Computed values

Calculations on orthorhombic SnO (No. 19) with r2SCAN yield a compression modulus of 25 GPa. Measurements on SnO (P4/nmm) find a bulk modulus of 35 GPa.
Calculations on tetragonal Pb2MnO4 (No. 135) with r2SCAN yield a total magnetic moment per atom of 0.00 μB/atom.
Calculations on Ca3Sc2Ta2Mo3O20 (C2/c) with HSE06 yield a theoretical direct band gap of 4.74 eV, a density ρ of 5.33 g/cm^3 and a formation energy with respect to competing phases of 43 meV per atom.
With BSE on r2SCAN, we obtain for orthorhombic Ca4(O2)F6 (No. 65) a linear dichroism at the O 1s absorption edge of 14.97 Mb and an energy of the first O K-edge peak below the conduction band minimum (BSE) of 5.3 eV.
With G0W0 with spin-orbit coupling, we obtain for orthorhombic SrO3 (No. 41) a theoretical E_gap of 5.84 eV.
With r2SCAN, we obtain for cubic ScRu3B (No. 221) a modulus of rigidity (G) of 95 GPa and a modulus of elasticity in tension of 249 GPa.
Calculations on trigonal GaAsHI (No. 156) with r2SCAN yield a theoretical Kane parameter Ep for the transition across the lowest direct bandgap of 2.10 eV.
With r2SCAN, we obtain for tetragonal Ti3N3F (No. 123) a volume per atom of 10.2 Å³ per atom.
Calculations on trigonal Li4Cu3Ge2C6 (No. 150) with r2SCAN yield a density ρ of 3.74 g/cm^3, a formation energy with respect to competing phases of 60 meV per atom, a cohesive energy (E_coh) of 4.88 eV atom⁻¹ and a Fermi-level density of states of 0.13 per eV per atom.
Calculations on rhombohedral ordered Hg0.5Cd0.5Br2 (No. 166) with r2SCAN+rVV10 yield a total magnetic moment per atom of 0.00 μB/atom.
Calculations on monoclinic HgGaF5 (No. 15) with r2SCAN yield a ΔEf of -2.32 eV atom⁻¹.
Calculations on a (110)-oriented tetragonal PtCu4 surface (No. 87) with r2SCAN yield an E_surf of 1.78 J m⁻².